DFT results

* Cd5HgTe6 [P3m1]: GGA-PBEsol isotropic shear modulus μ (Hill approximation) 13.69 GPa, Young's modulus E in the Hill approximation 36.98 GPa, elastic constant C11 60.66 GPa, elastic constant C12 34.37 GPa, elastic constant C13 27.52 GPa
* BaAu2SiSe4 [I222]: PET-OMat-S (machine-learned potential) isotropic shear modulus μ (Hill approximation) 8.49 GPa, Young's modulus E in the Hill approximation 22.96 GPa, Poisson's ratio (Hill) 0.352, speed of sound (longitudinal, polycrystalline) 2.419 km s⁻¹, S-wave velocity of the polycrystalline material 1.156 km s⁻¹, elastic Debye temperature θD 126.6 K
* CrCu2Pd [P4/mmm]: MACE-MPA-0 (machine-learned potential) isotropic shear modulus μ (Hill approximation) 55.66 GPa, Young's modulus E in the Hill approximation 146.8 GPa, elastic constant C11 180.1 GPa, elastic constant C12 118.8 GPa, elastic constant C13 111.0 GPa, elastic constant C33 170.9 GPa
* Ti4Mo3Ir [Pmmm]: MACE-MPA-0 (machine-learned potential) isotropic shear modulus μ (Hill approximation) 47.03 GPa, Young's modulus E in the Hill approximation 128.6 GPa, Poisson's ratio (Hill) 0.367, speed of sound (longitudinal, polycrystalline) 5.002 km s⁻¹, S-wave velocity of the polycrystalline material 2.291 km s⁻¹, elastic Debye temperature θD 307.9 K
* InGaAl4P6 [P3m1]: PET-MAD-S 1.6 (machine-learned potential) isotropic shear modulus μ (Hill approximation) 44.08 GPa, Young's modulus E in the Hill approximation 111.3 GPa, elastic constant C11 141.4 GPa, elastic constant C12 53.66 GPa, elastic constant C13 35.95 GPa, elastic constant C33 170.3 GPa
* BaHOI [P63mc]: MACE-MPA-0 (machine-learned potential) isotropic shear modulus μ (Hill approximation) 5.62 GPa, Young's modulus E in the Hill approximation 15.67 GPa, elastic constant C11 38.08 GPa, elastic constant C12 22.81 GPa, elastic constant C13 11.87 GPa, elastic constant C33 50.83 GPa
* Hf2V2CN2 [Imm2]: MACE-MPA-0 (machine-learned potential) isotropic shear modulus μ (Hill approximation) 106.3 GPa, Young's modulus E in the Hill approximation 273.7 GPa, Poisson's ratio (Hill) 0.287, speed of sound (longitudinal, polycrystalline) 5.984 km s⁻¹, S-wave velocity of the polycrystalline material 3.269 km s⁻¹, elastic Debye temperature θD 475.4 K
* W3Mo3Ru2 [P-4m2]: PET-OMat-S (machine-learned potential) isotropic shear modulus μ (Hill approximation) 60.26 GPa, Young's modulus E in the Hill approximation 167.9 GPa, elastic constant C11 308.0 GPa, elastic constant C12 240.2 GPa, elastic constant C13 239.5 GPa, elastic constant C33 310.7 GPa
* Ta3W2Ru [Cmm2]: MACE-MPA-0 (machine-learned potential) isotropic shear modulus μ (Hill approximation) 91.19 GPa, Young's modulus E in the Hill approximation 245.4 GPa, Poisson's ratio (Hill) 0.346, speed of sound (longitudinal, polycrystalline) 4.809 km s⁻¹, S-wave velocity of the polycrystalline material 2.335 km s⁻¹, elastic Debye temperature θD 305.4 K
* Ca2Au2AsP [P3m1]: r²SCAN (remark: doubtful) isotropic shear modulus μ (Hill approximation) 35.99 GPa, Young's modulus E in the Hill approximation 92.77 GPa, elastic constant C11 168.9 GPa, elastic constant C12 87.87 GPa, elastic constant C13 28.29 GPa, elastic constant C33 90.46 GPa
* V3Pd6Zn2Cd [Cmmm]: SevenNet-0 (machine-learned potential) isotropic shear modulus μ (Hill approximation) 39.45 GPa, Young's modulus E in the Hill approximation 109.5 GPa, maximum phonon frequency at Γ (simulation cell) 245.7 1/cm, mixing energy relative to VPd2Zn and VPd2Cd in the P4/mmm structure 4.626 meV/atom, Poisson's ratio (Hill) 0.388, speed of sound (longitudinal, polycrystalline) 4.779 km s⁻¹
* GaAlNP [P-4m2]: PET-OMat-S (machine-learned potential) isotropic shear modulus μ (Hill approximation) 65.80 GPa, Young's modulus E in the Hill approximation 164.9 GPa, elastic constant C11 226.0 GPa, elastic constant C12 28.60 GPa, elastic constant C13 83.00 GPa, elastic constant C33 159.6 GPa
* Ca2AgGa [P4/mmm]: PET-OMat-S (machine-learned potential) isotropic shear modulus μ (Hill approximation) 18.95 GPa, Young's modulus E in the Hill approximation 48.88 GPa, elastic constant C11 76.13 GPa, elastic constant C12 21.48 GPa, elastic constant C13 14.25 GPa, elastic constant C33 97.19 GPa
* MoRh2 [Cmcm]: MACE-MPA-0 (machine-learned potential) isotropic shear modulus μ (Hill approximation) 137.0 GPa, Young's modulus E in the Hill approximation 354.3 GPa, Poisson's ratio (Hill) 0.293, speed of sound (longitudinal, polycrystalline) 6.380 km s⁻¹, S-wave velocity of the polycrystalline material 3.451 km s⁻¹, elastic Debye temperature θD 470.0 K
* Zn4SeS2Te [Pmm2]: rVV10 isotropic shear modulus μ (Hill approximation) 16.35 GPa, Young's modulus E in the Hill approximation 40.81 GPa, maximum phonon frequency at Γ (simulation cell) 272.4 1/cm, mixing energy relative to Zn4Se3Te and Zn4S3Te in the Pmm2 structure 4.071 meV/atom, Poisson's ratio (Hill) 0.248
* CdAt3 [C2]: LDA isotropic shear modulus μ (Hill approximation) 5.82 GPa, Young's modulus E in the Hill approximation 15.02 GPa, Poisson's ratio (Hill) 0.291, speed of sound (longitudinal, polycrystalline) 1.639 km s⁻¹, S-wave velocity of the polycrystalline material 0.890 km s⁻¹
* B3AlP3As [Pmm2]: GFN1-xTB (tight binding) isotropic shear modulus μ (Hill approximation) 75.10 GPa, Young's modulus E in the Hill approximation 188.2 GPa, Poisson's ratio (Hill) 0.253, calculated Vickers hardness (empirical relation) 11.34 GPa, speed of sound (longitudinal, polycrystalline) 8.295 km s⁻¹, S-wave velocity of the polycrystalline material 4.770 km s⁻¹
* RbNaMg2Bi2 [P4mm]: GGA-PBEsol isotropic shear modulus μ (Hill approximation) 9.57 GPa, Young's modulus E in the Hill approximation 24.30 GPa, elastic constant C11 50.73 GPa, elastic constant C12 6.06 GPa, elastic constant C13 11.05 GPa
* Rb2CaSnO4 [P2/m]: MACE-MPA-0+D3(BJ) (machine-learned potential) isotropic shear modulus μ (Hill approximation) 46.01 GPa, Young's modulus E in the Hill approximation 115.3 GPa, maximum phonon frequency at Γ (simulation cell) 506.1 1/cm, Poisson's ratio (Hill) 0.253, speed of sound (longitudinal, polycrystalline) 5.242 km s⁻¹, S-wave velocity of the polycrystalline material 3.014 km s⁻¹
* CsMgRhCl6 [P312]: PET-OMAD-S (machine-learned potential) isotropic shear modulus μ (Hill approximation) 9.29 GPa, Young's modulus E in the Hill approximation 24.17 GPa, elastic constant C11 39.30 GPa, elastic constant C12 15.30 GPa, elastic constant C13 12.38 GPa, elastic constant C33 27.45 GPa
* MnCu8 [I4/mmm]: MACE-MPA-0 (machine-learned potential) (remark: not the ground state) isotropic shear modulus μ (Hill approximation) 47.30 GPa, Young's modulus E in the Hill approximation 126.4 GPa, elastic constant C11 213.8 GPa, elastic constant C12 60.73 GPa, elastic constant C13 114.8 GPa, elastic constant C33 149.5 GPa
* LiBaSF [P4/nmm]: GGA-PBEsol isotropic shear modulus μ (Hill approximation) 28.52 GPa, Young's modulus E in the Hill approximation 71.69 GPa, elastic constant C11 99.30 GPa, elastic constant C12 21.56 GPa, elastic constant C13 36.02 GPa
* silver antimonate [C2/m]: GGA-PBEsol isotropic shear modulus μ (Hill approximation) 24.92 GPa, Young's modulus E in the Hill approximation 68.72 GPa, Poisson's ratio (Hill) 0.379, speed of sound (longitudinal, polycrystalline) 4.406 km s⁻¹, S-wave velocity of the polycrystalline material 1.947 km s⁻¹, elastic Debye temperature θD 271.3 K
* GaAlAs2 [Pmm2]: GGA-PBEsol isotropic shear modulus μ (Hill approximation) 41.17 GPa, Young's modulus E in the Hill approximation 103.5 GPa, Poisson's ratio (Hill) 0.257, calculated Vickers hardness (empirical relation) 6.216 GPa, speed of sound (longitudinal, polycrystalline) 5.294 km s⁻¹